Task: estimate the RPBE//rev-vdW-DF2 result for the reaction Ru(acac)3* → Ru(CH3C(O)CHC(CH2)O)(acac)2* + H* on Ru(10-15) precovered with 4.1 CH3 per nm² (1.69 nm² cell, acac: acetylacetonate).
Answer: energy of the transition state less that on the clean surface, both relative to the gas 3.79 eV

Q: What does optB88-vdW//rev-vdW-DF2 give for (CH3)3CNH2(ad) → CH3C(CH2)(CH3)NH2(ad) + H(ad) on Mo(110) with toluene precoverage 1.1 nm⁻² (1.75 nm² cell) (remark: the same calculation in rev-vdW-DF2 missed its lab check on clean surfaces' barriers; the clean surface's cell may differ in width)?
A: The energy of the transition state less that on the clean surface, both relative to the gas is 0.14 eV.

Task: estimate the r2SCAN+rVV10//rev-vdW-DF2 result for the reaction Ir(EtCp)(chd)* + H* → Ir(chd)* + EtCpH* on Ir(211) precovered with 5.5 H per nm² (1.82 nm² cell, EtCpH: 1-ethylcyclopentadiene, chd: 1,3-cyclohexadiene) (remark: the same calculation in rev-vdW-DF2 missed its lab check on clean surfaces' barriers; the clean surface's cell may differ in width; the clean surface's value is doubtful).
Answer: energy of the transition state less that on the clean surface, both relative to the gas 1.37 eV

Q: What does optB88-vdW//rev-vdW-DF2 give for the reaction Co(tmeda)Cl2* → CoCl2* + tmeda* on Si-terminated CoSi2(111) precovered with 8.1 H per nm² (1.49 nm² cell, tmeda: tetramethylethylenediamine) (remark: the same calculation in rev-vdW-DF2 missed its lab check on clean surfaces' barriers; the layer has a lower arrangement that the search missed; the clean surface was searched harder than the layer; the clean surface's value is doubtful)?
A: The energy of the transition state less that on the clean surface, both relative to the gas is -0.30 eV.

Q: What does RPBE//rev-vdW-DF2 give for the reaction Al(CH3)2Cl* → Al(CH3)Cl* + CH3* on Al/Sc-terminated Al3Sc(111) precovered with 2.5 Me-amd per nm² (2.03 nm² cell, Me-amd: N,N'-dimethylacetamidinate) (remark: the layer rearranges into a higher form than its reference, and a lower one may exist; it binds differently on the clean surface; the clean surface's cell may differ in width)?
A: The energy of the transition state less that on the clean surface, both relative to the gas is 1.77 eV.

Task: estimate the RPBE//rev-vdW-DF2 result for the reaction Ni(iPr-dad)2* → Ni(CH3CH(CH3)NCHCHNC(CH3)CH3)(iPr-dad)* + H* on Al/Ni-terminated NiAl(110) precovered with 1.8 CH3CH(CH2)CH3 per nm² (1.64 nm² cell, iPr-dad: 1,4-diisopropyl-1,4-diazabutadiene).
Answer: energy of the transition state less that on the clean surface, both relative to the gas 0.68 eV

Task: estimate the RPBE//rev-vdW-DF2 result for the reaction SiHCl3* → SiHCl2* + Cl* on Ni-terminated δ-Ni2Si(100) (axes b < a < c) precovered with 22.9 Ni per nm² (1.05 nm² cell) (remark: the saddle is mainly another motion than the bond's breaking; it binds differently on the clean surface).
Answer: energy of the transition state less that on the clean surface, both relative to the gas 0.72 eV

Q: What does optB88-vdW//rev-vdW-DF2 give for the reaction SiCl* → Cl* + Si* on Ru/Si-terminated CsCl-type RuSi(110) precovered with 14.4 Si per nm² (0.97 nm² cell) (remark: the same calculation in rev-vdW-DF2 missed its lab check on clean surfaces' barriers; the barrier may be too high, as the path starts above the reactants' lowest state; the saddle has no imaginary mode on a rigid slab; the surface itself rearranges)?
A: The energy of the transition state less that on the clean surface, both relative to the gas is 0.58 eV.

Task: estimate the rev-vdW-DF2 result for the surface reaction AlH(CH3)2_ad → Al(CH3)2_ad + H_ad on Al-terminated Al3Ta(110) in the presence of 7.2 coadsorbed Br per nm² (1.4 nm² cell) (remark: this method missed its lab check on clean surfaces' barriers; the layer has a lower arrangement that the search missed; the barrier may be too high, as the path starts above the reactants' lowest state; the saddle has no imaginary mode on a rigid slab; the surface itself rearranges; counts from the reactant's rearranged layer; the top may be too high, as its layer is in a higher form than the reactant's; may include a further rebuilding of the surface; it binds differently on the clean surface).
Answer: energy of the transition state less that on the clean surface, both relative to the gas 1.22 eV

Task: estimate the r2SCAN+rVV10//rev-vdW-DF2 result for the surface reaction NiCl2_ad → NiCl_ad + Cl_ad on Si-terminated NiSi2(111) in the presence of 6.1 coadsorbed I per nm² (1.15 nm² cell) (remark: the same calculation in rev-vdW-DF2 missed its lab check on clean surfaces' barriers; further bonds break past the saddle).
Answer: energy of the transition state less that on the clean surface, both relative to the gas 0.16 eV

Task: estimate the rev-vdW-DF2 result for the reaction Cu(acac)2* → Cu(CH3C(O)CHC(CH2)O)(acac)* + H* on Al-terminated θ-CuAl2(001) precovered with 1.6 CH3CH(CH2)CH3 per nm² (1.83 nm² cell, acac: acetylacetonate) (remark: this method missed its lab check on clean surfaces' barriers; the surface itself rearranges; counts from the reactant's rearranged layer; the clean surface was searched harder than the layer; the clean surface's value is doubtful).
Answer: energy of the transition state less that on the clean surface, both relative to the gas -0.42 eV

Task: estimate the r2SCAN+rVV10//rev-vdW-DF2 result for the surface reaction SiH2I2_ad → SiHI2_ad + H_ad on Si-terminated TaSi2(10-12) in the presence of 6.5 coadsorbed I per nm² (1.53 nm² cell) (remark: the same calculation in rev-vdW-DF2 missed its lab check on clean surfaces' barriers; the barrier may be far too high, as the path may not begin at the reactant's lowest pose; the surface itself rearranges; the search may have missed a lower arrangement of the layer; a lower path, on which other bonds change too, may exist; it binds differently on the clean surface; the clean surface's value is doubtful).
Answer: energy of the transition state less that on the clean surface, both relative to the gas 3.09 eV

Task: estimate the rev-vdW-DF2 result for the reaction Ni(iPr-dad)2* → Ni(CH3CH(CH3)NCHCHNC(CH3)CH3)(iPr-dad)* + H* on Ni/Si-terminated NiSi(111) precovered with 2.6 Si per nm² (1.54 nm² cell, iPr-dad: 1,4-diisopropyl-1,4-diazabutadiene) (remark: this method missed its lab check on clean surfaces' barriers; DFT didn't follow the whole path; it binds differently on the clean surface).
Answer: energy of the transition state less that on the clean surface, both relative to the gas 0.07 eV

Task: estimate the rev-vdW-DF2 result for the reaction Rh(MeCp)(chd)* + O* → Rh(MeCp)* + cyclo[CH(O)CHCH2CH2CHCH]* on Rh(211) precovered with 7.9 O per nm² (1.78 nm² cell, chd: 1,3-cyclohexadiene) (remark: this method missed its lab check on clean surfaces' barriers; the layer rearranges into a higher form than its reference, and a lower one may exist; the barrier may be too low, as DFT didn't follow the whole path; an earlier saddle may be higher; it binds differently on the clean surface; the clean surface's cell may differ in width).
Answer: energy of the transition state less that on the clean surface, both relative to the gas 2.32 eV

Task: estimate the rev-vdW-DF2 result for the reaction Si2H6* → SiH3SiH2* + H* on Si-terminated tetragonal WSi2(112) precovered with 8.0 Cl per nm² (1.24 nm² cell) (remark: this method missed its lab check on clean surfaces' barriers; the layer has a lower arrangement that the search missed; the saddle has no imaginary mode on a rigid slab; the surface itself rearranges; may include a further rebuilding of the surface; it binds differently on the clean surface).
Answer: energy of the transition state less that on the clean surface, both relative to the gas 0.33 eV

Q: What does rev-vdW-DF2 give for the reaction SiH2Cl2* → SiHCl2* + H* on Co/Si-terminated CoSi(100) precovered with 2.6 acac per nm² (1.56 nm² cell, acac: acetylacetonate) (remark: this method missed its lab check on clean surfaces' barriers; it binds differently on the clean surface; the clean surface's cell may differ in width)?
A: The energy of the transition state less that on the clean surface, both relative to the gas is 1.10 eV.